Computed values

crystal  symmetry  method  energy separation between the two highest valence bands [eV]
C10H8Cl2O4  P-1  r2SCAN+rVV10  0.09
Lu3B5O12  Pmna, no. 53  DFT-r2SCAN  0.00
CaLaAl3O7  P21  DFT-r2SCAN  0.00
Hg3AsSe4Br  P63mc  r2SCAN+rVV10  0.25
KAlP2S6  Fdd2  r2SCAN+rVV10  0.01
MgKBr2Cl  P2_1/m, no. 11  r2SCAN+rVV10  0.11
Bi2CaS4  Cmcm, no. 63  r2SCAN+rVV10  0.03
SrGe2B2O8  Pnma, no. 62  DFT-r2SCAN  0.00
MoRbCsO4  P2_1/m, no. 11  DFT-r2SCAN  0.00
C4H6ClN3O5  Pca2_1, no. 29  r2SCAN+rVV10  0.00
Ra2HOAt  C2/m, no. 12  r2SCAN+rVV10  0.17
ZnCs3F5  I4/mcm, no. 140  DFT-r2SCAN  0.00
SmHIBr  R3m  r2SCAN+rVV10  0.11
Bi4Rh4Nb3Li  I-42m, no. 121  DFT-r2SCAN  0.01
RhS2H  R3m, no. 160  r2SCAN+rVV10  0.33
AgSr2Sb  Fm-3m, no. 225  r2SCAN+rVV10  1.81